First-principles data

We ran Boltzmann equation in the hybrid HSE06 on scheelite lithium yttrium tetrafluoride and found that its κ<sub>C</sub>/(κ<sub>P</sub> + κ<sub>C</sub>) at 300 K (phonon BTE, HSE06) is 9.70 %, its κ<sub>ph</sub> anisotropy ratio (max/min, 300 K, HSE06-BTE) is 1.29, its lattice thermal conductivity along the least conductive direction at 300 K (BTE, HSE06) is 4.81 W/mK, its mean relative phonon linewidth at 300 K (BTE, HSE06) is 2.22 % and its orientation-averaged phonon thermal conductivity at 300 K calculated with the HSE06 hybrid functional is 5.3 W/mK. Experiment gives it a thermal conductivity of 6 W/(m K) (laser rod material).

When Tc<sub>7</sub>Ni (P-6m2) (spin-orbit: if heavy) is calculated with linear response in r²SCAN, the λ<sub>e</sub>-ph is 0.99.